Within DFT (r2SCAN), cubic NaCu3S2 in Fd-3m is found to have a volume of 17.3 Å³ per atom.
Within DFT (r2SCAN), tetragonal SrNiN in P4/mmm is found to have a volume of 17.1 Å³ per atom.
Within r2SCAN+rVV10, Ba3SbF4 in Pbam is found to have a volume of 24.5 Å³ per atom.
Within r2SCAN+rVV10, orthorhombic ErCoSi2 in Cmcm is found to have a volume of 15.6 Å³ per atom.